Computed values

orthorhombic (CO2)(TeF6) (space group Cmmm, no. 65), (001) surface
functional: r2SCAN+rVV10
E_surf: 0.11 J/m²

triclinic (NH4)6Tl3Mg8RuF27 (space group P1, no. 1)
functional: HSE06 hybrid DFT
volume per atom: 9.0 Å³ per atom

triclinic AlTiO3 (space group P-1, no. 2), (101) surface
functional: r2SCAN meta-GGA
E_surf: 1.48 J/m²

hexagonal LiBC (lithium borocarbide) (space group P6_3/mmc, no. 194), point defect H_i
functional: r2SCAN+rVV10, against HSE06's band edges
defect donor level below the conduction band edge: 0.32 eV
defect acceptor level above the valence band edge: 1.28 eV
deepest defect level measured from the nearest band edge: 0.32 eV
formation energy of H_i⁺ at the VBM: 1.08 eV

tetragonal TiCuGe (space group I4/mmm, no. 139), (114) surface
functional: r2SCAN meta-GGA
electron work function: 4.10 eV

Ta4Ni3IrPt4 (space group Pm)
functional: r2SCAN meta-GGA
formation energy per atom: -0.60 eV per atom

Ti3Si (space group P63/mmc), (30-31) surface
functional: r2SCAN meta-GGA
E_surf: 2.06 J/m²

orthorhombic Nb3O7F (space group Cmmm, no. 65), (100) surface
functional: HSE06, with the vacuum from r2SCAN+rVV10
ionization energy I from DFT-HSE06: 8.32 eV
E_vac − E_CBM (HSE06, most stable face): 5.34 eV

monoclinic Na2HfTeO6 (space group P2_1/c, no. 14)
functional: r2SCAN meta-GGA
formation energy per atom: -2.27 eV per atom

orthorhombic TaW3 (space group Immm, no. 71)
functional: r2SCAN meta-GGA
shear modulus of elasticity: 131 GPa
Young modulus: 342 GPa

Si7C7H9 (space group Cm)
functional: r2SCAN meta-GGA
calculated density: 1.89 g/cc
signed distance to the hull of all other phases (positive above): 50 meV per atom
cohesive energy E_c: 4.85 eV per atom

FrPaO3 (space group Pm-3m), (100) surface
functional: r2SCAN+rVV10
E_vac − E_VBM: 4.22 eV